Task: estimate the r2SCAN meta-GGA result for an In atom (bonded to 5 O; to 6 O without the defect; 2.22 Å from the defect) at an O vacancy (charge +2; the missing O was bonded to 2 In and 1 Zn; nearest metals In at 1.9 Å, Zn at 2.0 Å, In at 2.2 Å, In at 3.0 Å and In at 3.2 Å) in a-In-Zn-O (cation ratio In:Zn = 5:1) (remark: not checked against measurements; a learned potential made the glass; the structure isn't a minimum in HSE06; without the cell's charged background, about 0.2 eV higher per unit of positive charge; with the core hole its sign may differ).
Answer: initial-state In 1s binding-energy shift (relative to its element's mean in the defect-free film) 0.31 eV and initial-state In 1s binding-energy shift (relative to the same atom without the defect) 0.20 eV

Task: estimate the r2SCAN meta-GGA result for an In atom (with a share of the trapped electrons; neighbours O at 2.13, 2.18, 2.22 and 2.23 Å; nearest metal Ga at 2.63 Å; 2.56 Å from the defect) at interstitial H (charge -1; as a hydroxyl; nearest metals Zn at 2.3 Å, Ga at 2.3 Å, In at 2.6 Å, Ga at 2.7 Å and Ga at 3.2 Å) in InGaZnO4 in the amorphous state (remark: not checked against measurements; a learned potential made the glass; it may ionize in a larger cell; metals trap two of the electrons, and in HSE06 such forms are almost never as stable as charge +1; includes a lasting rearrangement of the glass; without the cell's charged background, about 0.2 eV higher per unit of positive charge; with the core hole its sign may differ).
Answer: initial-state In 1s binding-energy shift (relative to its element's mean in the defect-free film) 0.04 eV and initial-state In 1s binding-energy shift (relative to the same atom without the defect) 0.03 eV

Task: estimate the r2SCAN meta-GGA result for an In atom (bonded to 6 O; to 5 O without the defect; 3.76 Å from the defect) at an O vacancy (charge 0; the missing O was bonded to 2 In and 1 Zn; nearest metals In at 1.4 Å, In at 2.1 Å, Zn at 2.2 Å, In at 3.2 Å and Zn at 3.3 Å) in amorphous In-Ga-Zn oxide (In:Ga:Zn = 5:1:3) (remark: not checked against measurements; a learned potential made the glass; with the core hole its sign may differ).
Answer: initial-state In 1s binding-energy shift (relative to its element's mean in the defect-free film) -0.06 eV and initial-state In 1s binding-energy shift (relative to the same atom without the defect) -0.12 eV

Q: What does r2SCAN meta-GGA give for an In atom (bonded to 5 O; 3.12 Å from the defect) at interstitial H (charge -1; as a hydroxyl; nearest metals Zn at 2.6 Å, In at 2.7 Å, In at 2.8 Å, Zn at 2.9 Å and In at 3.1 Å) in a-In-Zn-O (cation ratio In:Zn = 2:1) (remark: not checked against measurements; a learned potential made the glass; it may ionize in a larger cell; metals trap two of the electrons, and in HSE06 such forms are almost never as stable as charge +1; without the cell's charged background, about 0.2 eV higher per unit of positive charge; with the core hole its sign may differ)?
A: The initial-state In 1s binding-energy shift (relative to its element's mean in the defect-free film) is 0.05 eV and the initial-state In 1s binding-energy shift (relative to the same atom without the defect) is 0.13 eV.

Task: estimate the r2SCAN meta-GGA result for an In atom (bonded to 6 O; to 5 O without the defect; 2.81 Å from the defect) at interstitial H (charge +1; as a hydroxyl; nearest metals In at 2.6 Å, In at 2.7 Å, In at 2.8 Å, In at 2.9 Å and In at 3.0 Å) in a-In-Ga-O (cation ratio In:Ga = 3:1) (remark: not checked against measurements; a learned potential made the glass; includes a lasting rearrangement of the glass; without the cell's charged background, about 0.2 eV higher per unit of positive charge; with the core hole its sign may differ).
Answer: initial-state In 1s binding-energy shift (relative to its element's mean in the defect-free film) -0.13 eV and initial-state In 1s binding-energy shift (relative to the same atom without the defect) -0.04 eV

Q: What does r2SCAN meta-GGA give for an In atom (bonded to 5 O; 3.98 Å from the defect) at interstitial H (charge +1; as a hydroxyl; nearest metals In at 2.6 Å, In at 2.8 Å, In at 2.9 Å, In at 3.2 Å and In at 3.3 Å) in In2O3 in the amorphous state (remark: not checked against measurements; a learned potential made the glass; without the cell's charged background, about 0.2 eV higher per unit of positive charge; with the core hole its sign may differ)?
A: The initial-state In 1s binding-energy shift (relative to its element's mean in the defect-free film) is -0.16 eV and the initial-state In 1s binding-energy shift (relative to the same atom without the defect) is 0.01 eV.

Task: estimate the r2SCAN meta-GGA result for an In atom (bonded to 5 O; 2.57 Å from the defect) at an O vacancy (charge 0; the missing O was bonded to 3 In; nearest metals In at 1.7 Å, In at 1.9 Å, In at 2.6 Å, Ga at 3.4 Å and Ga at 3.5 Å) in amorphous In-Ga oxide (In:Ga = 1:1) (remark: not checked against measurements; a learned potential made the glass; with the core hole its sign may differ).
Answer: initial-state In 1s binding-energy shift (relative to its element's mean in the defect-free film) -0.03 eV and initial-state In 1s binding-energy shift (relative to the same atom without the defect) 0.33 eV

Q: What does r2SCAN meta-GGA give for an In atom (with a share of the trapped electrons; neighbours O at 2.10, 2.15, 2.25 and 2.27 Å; nearest metal Ga at 2.60 Å; 4.53 Å from the defect) at interstitial H (charge -1; as a hydroxyl; nearest metals Ga at 2.4 Å, In at 2.7 Å, In at 2.8 Å, In at 2.8 Å and In at 3.2 Å) in a-In-Ga-O (cation ratio In:Ga = 2:1) (remark: not checked against measurements; a learned potential made the glass; it may ionize in a larger cell; metals trap two of the electrons, and in HSE06 such forms are almost never as stable as charge +1; without the cell's charged background, about 0.2 eV higher per unit of positive charge; with the core hole its sign may differ)?
A: The initial-state In 1s binding-energy shift (relative to its element's mean in the defect-free film) is 0.04 eV and the initial-state In 1s binding-energy shift (relative to the same atom without the defect) is 0.04 eV.

Task: estimate the r2SCAN meta-GGA result for an In atom (with a share of the trapped electrons; neighbours O at 2.28, 2.31, 2.48 and 2.55 Å; nearest metal Zn at 3.18 Å; 3.47 Å from the defect) at interstitial H (charge -1; as a hydroxyl; nearest metals Zn at 2.2 Å, Ga at 2.5 Å, Ga at 2.7 Å, In at 2.8 Å and Ga at 3.0 Å) in amorphous InGaZnO_x (In/Ga/Zn molar ratio 1/3/2) (remark: not checked against measurements; a learned potential made the glass; it may ionize in a larger cell; metals trap two of the electrons, and in HSE06 such forms are almost never as stable as charge +1; includes a lasting rearrangement of the glass; without the cell's charged background, about 0.2 eV higher per unit of positive charge; with the core hole its sign may differ).
Answer: initial-state In 1s binding-energy shift (relative to its element's mean in the defect-free film) -0.18 eV and initial-state In 1s binding-energy shift (relative to the same atom without the defect) -0.37 eV

Q: What does r2SCAN meta-GGA give for an In atom (bonded to 6 O; 3.98 Å from the defect) at an O vacancy holding one H (charge -1; as H on metal; the missing O was bonded to 2 Ga and 1 Zn; nearest metals Ga at 1.7 Å, Ga at 1.9 Å, Zn at 2.4 Å, Ga at 2.6 Å and Ga at 3.7 Å) in amorphous InGaZnO_x (In/Ga/Zn molar ratio 2/1/1) (remark: not checked against measurements; a learned potential made the glass; the structure isn't a minimum in HSE06; metals trap two of the electrons, and in HSE06 such forms are almost never as stable as charge +1; without the cell's charged background, about 0.2 eV higher per unit of positive charge; with the core hole its sign may differ)?
A: The initial-state In 1s binding-energy shift (relative to its element's mean in the defect-free film) is -0.19 eV and the initial-state In 1s binding-energy shift (relative to the same atom without the defect) is 0.09 eV.

Task: estimate the r2SCAN meta-GGA result for an In atom (bonded to 6 O; 3.92 Å from the defect) at interstitial H (charge +1; as a hydroxyl; nearest metals Zn at 2.4 Å, Zn at 2.5 Å, In at 2.5 Å, Zn at 2.5 Å and Ga at 2.6 Å) in amorphous In-Ga-Zn oxide (In:Ga:Zn = 5:1:6) (remark: not checked against measurements; a learned potential made the glass; without the cell's charged background, about 0.2 eV higher per unit of positive charge; with the core hole its sign may differ).
Answer: initial-state In 1s binding-energy shift (relative to its element's mean in the defect-free film) 0.25 eV and initial-state In 1s binding-energy shift (relative to the same atom without the defect) 0.02 eV

Q: What does r2SCAN meta-GGA give for an In atom (bonded to 5 O; 3.61 Å from the defect) at an O vacancy holding one H (charge +1; as H on metal; the missing O was bonded to 3 In and 1 Zn; nearest metals Zn at 2.0 Å, In at 2.2 Å, In at 2.5 Å, In at 2.5 Å and In at 3.6 Å) in amorphous In-Ga-Zn oxide (In:Ga:Zn = 3:1:2) (remark: not checked against measurements; a learned potential made the glass; without the cell's charged background, about 0.2 eV higher per unit of positive charge; with the core hole its sign may differ)?
A: The initial-state In 1s binding-energy shift (relative to its element's mean in the defect-free film) is -0.05 eV and the initial-state In 1s binding-energy shift (relative to the same atom without the defect) is 0.05 eV.

Q: What does r2SCAN meta-GGA give for an In atom (bonded to 6 O and 1 H; to 6 O without the defect; 2.08 Å from the defect) at interstitial H (charge -1; as H on metal; nearest metals Zn at 1.9 Å, In at 1.9 Å, In at 2.1 Å, In at 3.2 Å and In at 3.3 Å) in amorphous InGaZnO_x (In/Ga/Zn molar ratio 2/2/1) (remark: not checked against measurements; a learned potential made the glass; usually not the lowest form at this charge; without the cell's charged background, about 0.2 eV higher per unit of positive charge; with the core hole its sign may differ)?
A: The initial-state In 1s binding-energy shift (relative to its element's mean in the defect-free film) is -0.16 eV and the initial-state In 1s binding-energy shift (relative to the same atom without the defect) is 0.07 eV.

Task: estimate the r2SCAN meta-GGA result for an In atom (bonded to 5 O; to 6 O without the defect; 2.66 Å from the defect) at an O vacancy (charge 0; the missing O was bonded to 1 In and 2 Ga; nearest metals Ga at 1.6 Å, Ga at 1.6 Å, In at 2.7 Å, Ga at 3.2 Å and Zn at 3.3 Å) in amorphous InGaZnO_x (In/Ga/Zn molar ratio 2/1/2) (remark: not checked against measurements; a learned potential made the glass; with the core hole its sign may differ).
Answer: initial-state In 1s binding-energy shift (relative to its element's mean in the defect-free film) -0.09 eV and initial-state In 1s binding-energy shift (relative to the same atom without the defect) -0.13 eV

Task: estimate the r2SCAN meta-GGA result for an In atom (bonded to 5 O; 3.63 Å from the defect) at interstitial H (charge +1; as a hydroxyl; nearest metals Ga at 2.4 Å, Zn at 2.6 Å, Zn at 2.7 Å, Zn at 2.8 Å and Ga at 3.2 Å) in amorphous InGaZnO_x (In/Ga/Zn molar ratio 1/3/6) (remark: not checked against measurements; a learned potential made the glass; without the cell's charged background, about 0.2 eV higher per unit of positive charge; with the core hole its sign may differ).
Answer: initial-state In 1s binding-energy shift (relative to its element's mean in the defect-free film) -0.20 eV and initial-state In 1s binding-energy shift (relative to the same atom without the defect) 0.10 eV

Task: estimate the r2SCAN meta-GGA result for an In atom (bonded to 5 O; 3.98 Å from the defect) at interstitial H (charge +1; as a hydroxyl; nearest metals Ga at 2.3 Å, Zn at 2.4 Å, Ga at 2.8 Å, In at 3.1 Å and Zn at 3.2 Å) in amorphous InGaZnO_x (In/Ga/Zn molar ratio 4/2/3) (remark: not checked against measurements; a learned potential made the glass; without the cell's charged background, about 0.2 eV higher per unit of positive charge; with the core hole its sign may differ).
Answer: initial-state In 1s binding-energy shift (relative to its element's mean in the defect-free film) -0.22 eV and initial-state In 1s binding-energy shift (relative to the same atom without the defect) -0.04 eV